Formula; Case; Method; Remark; Result
diamond (carbon); Au substitutional (Au_{C}); DD-RSH-CAM; "spin-orbit coupling matters here, and is left out; less sure for a partly filled d or f shell"; "charge-state transition level (+2/+1) referenced to the VBM 0.80 eV; charge-state transition level (+2/+1) under the CBM 4.76 eV; charge-state transition level (+1/0) referenced to the VBM 1.86 eV; charge-state transition level (+1/0) under the CBM 3.70 eV; charge-state transition level (0/-1) referenced to the VBM 3.69 eV; charge-state transition level (0/-1) under the CBM 1.87 eV"
amorphous InGaZnO4 of low density (5.24 g/cm³); "Zn atom (bonded to 4 O; 3.16 Å from the defect) at an O vacancy (charge 0; the missing O was bonded to 1 Ga and 2 Zn; nearest metals Ga at 1.4 Å, Zn at 1.6 Å, Zn at 2.4 Å, Zn at 3.2 Å and In at 3.5 Å)"; LAK on r2SCAN geometries; "such values missed their lab check; a learned potential made the glass"; ⁶⁷Zn quadrupole coupling C_Q (eQV_zz/h) 38.9 MHz